DFT results

We ran r2SCAN+rVV10 on the reaction S-S + HBr → S-Br + H-S of one molecule with one S-S bond in a-GeS₂ (at one 2.06 Å bond picked as typical, with the attacked S bonded to 1 S and 1 Ge, and the leaving S to 1 S and 1 Ge at an angle of 102° to the bond, at the transition state) (remark: a learned potential made the glass; the highest of 2 saddles; a higher saddle may lie on the way) and found that its internuclear distance r(S–S), attacked atom to leaving atom is 2.03 Å, its interatomic distance from the attacked S center to the Br of the reacting molecule is 3.58 Å, its distance between the attacking molecule's bromine and the transferring hydrogen is 3.05 Å and its leaving S–transferred H separation is 1.38 Å.